Calculated properties

formula  case  method  remark  result
non-crystalline In–Ga–Zn oxide with [In]:[Ga]:[Zn] = 3:1:2  In atom (bonded to 6 O; 3.22 Å from the defect) at an O vacancy with one H 3.3 Å away (charge -1; as H on metal; the missing O was bonded to 3 In and 1 Zn; the metals nearest to the vacant site are In at 1.7 Å, In at 2.1 Å, In at 2.5 Å, In at 2.7 Å and Zn at 3.7 Å)  r²SCAN  such values missed their lab check, which had only other elements; a learned potential made the glass; it may ionize in a larger cell; metals trap two of the electrons, and in HSE06 such forms are almost never as stable as charge +1  indium-115 quadrupolar coupling C_Q 174 MHz; quadrupole asymmetry parameter η 0.64
gas-phase dissociative electron attachment e⁻ + Co(CO)2(NO)(NCMe) → Co(CO)2(NCMe) + NO⁻  NCMe: acetonitrile  ωB97M-V//ωB97X-D3(BJ)  not checked against measurements; spin-contaminated  0 K thermochemical threshold energy 1.34 eV
gaseous Ti(CF3)4  name: tetrakis(trifluoromethyl)titanium  ωB97M-V//ωB97X-D3(BJ)  -  ΔE_relax (anion, neutral geometry → anion geometry) -0.67 eV
the reaction Ta(CH3O)(NH2)* → Ta(NH2)* + CH3O* on N-terminated ε-TaN(10-11)  -  RPBE//rev-vdW-DF2  this method puts whole depositions too far uphill  reaction energy for separately adsorbed reactants and products 0.60 eV
CHC(CH)N(a) → CHCCH(a) + N(a) on CoSi₂(110)-Co/Si  -  harmonic transition-state theory on RPBE//rev-vdW-DF2  the surface itself rearranges  base-10 logarithm of the forward reaction rate constant in s⁻¹ at 200 °C -5.6; base-10 logarithm of the forward reaction rate constant in s⁻¹ at 300 °C -2.3; base-10 logarithm of the forward reaction rate constant in s⁻¹ at 400 °C 0.1; lg(k_rev/s⁻¹) at 300 °C, site-normalised, unit coverages 7.8
bare Co(0001)  ordered monolayer of the thiol C6H5F9S (R-SH → RS* + ½ H2, R = 1H,1H,2H,2H-perfluorohexyl), 2.72 molecules per nm², 1 per cell  optB88-vdW on rev-vdW-DF2 geometries  not checked against measurements  reaction energy per molecule relative to the uncoated surface and gas-phase molecules (negative = favorable) -2.22 eV
α-Al₂O₃  zinc–zinc complex (Zn_Al–Zn_Al), charge -1, spin 1/2, about C1 symmetry, nucleus: Zn with 6 O at 1.93 to 2.16 Å, part of the defect, 1.96 Å from the atom with the most spin  PBEsol on HSE06 geometries  HSE06, which gave the structure, may spread the hole too far; the isotropic part lacks core polarization  a_iso(⁶⁷Zn) -16.5 MHz; b(⁶⁷Zn) (hyperfine convention A∥ = a + 2b) 9.06 MHz
the reaction SiCl2OC(CH3)(CHC(CH3)(O))* → acac* + SiCl2* on Sc/Si-terminated ScSi(010) (axes c < a < b)  acac: acetylacetonate  RPBE//rev-vdW-DF2  the barrier may be too low, as DFT didn't follow the whole path  ETS − EIS, with the adsorbed reactant as initial state 0.71 eV
In vacancy decorated with 2 H atoms close to the a-Al₂O₃/bixbyite-In₂O₃(001) interface  3.7 Å into the bixbyite In2O3 from interface 1  HSE  one site in one model  total spin magnetisation in charge state +2 1 μ_B; largest Hirshfeld-projected spin on any one atom, an O atom, charge state +2 0.50 μ_B
AlN  substitutional zirconium on the aluminum site (Zr_Al), charge -1, 2 unpaired electrons, no free-carrier scattering, 1e20 defects/cm³  PBEsol (partly with r2SCAN force constants) + T-matrix and Boltzmann transport  the same calculation in r2SCAN missed its lab check on dopants that give free carriers; the defect's scattering is probably a little low; leaves out scattering by the defect's spin or reorientation; from a small supercell, whose images affect the defect strongly  in-plane (⊥ c) lattice thermal conductivity at 300 K 104 W/(m·K); lattice thermal conductivity along the c axis at 300 K 105 W/(m·K)
transfer of one hydrogen atom from AlH(CH₃)₂* to the surface, leaving Al(CH₃)₂*, on Al/Sc-terminated Al₃Sc(111) with Sc preadsorbed at an areal density of 10.3 nm⁻²  1.16 nm² cell  optB88-vdW//rev-vdW-DF2  the same calculation in rev-vdW-DF2 missed its lab check on clean surfaces' barriers  transition-state level on the energy profile, with the gas-phase reactant as zero -2.53 eV
amorphous HfO₂/amorphous SiO₂ heterostructure  O atom (bonded to 1 Si at 1.59 Å and 1 Hf at 2.02 Å with an angle of 160°; 5.0 Å from the defect's centre; 0.2 Å into the amorphous SiO2 from the interface) at interstitial O (charge -2; 1.4 Å into the amorphous SiO2 from the interface) in a stack  PBEsol ΔSCF on HSE06 geometries  atoms' shifts narrowly missed their lab check; one small model of the interface; includes a wider rearrangement of the stack; a lower structure may be missing; includes this model's interface dipole  O 1s core-level shift with respect to the mean binding energy in the interior of a-HfO₂ without the defect -0.04 eV; ΔE_init(O 1s) relative to the mean binding energy inside defect-free a-HfO₂ -0.86 eV; final-state term in ΔEB(O 1s), taking the interior mean of the defect-free amorphous HfO₂ as zero 0.82 eV